rhombohedral La₂ZnFeO₆ [R3̄] / r2SCAN+U / root-mean-square displacement of La along one axis at 298 K 0.082 Å / root-mean-square displacement of Zn along one axis at 298 K 0.068 Å / root-mean-square displacement of Fe along one axis at 298 K 0.063 Å / root-mean-square displacement of O along one axis at 298 K 0.112 Å
hexagonal Dy₃NiAlS₇ [P6₃] / r2SCAN meta-GGA / root-mean-square displacement of Dy along one axis at 298 K 0.089 Å / root-mean-square displacement of Ni along one axis at 298 K 0.090 Å / root-mean-square displacement of Al along one axis at 298 K 0.086 Å / root-mean-square displacement of S along one axis at 298 K 0.087 Å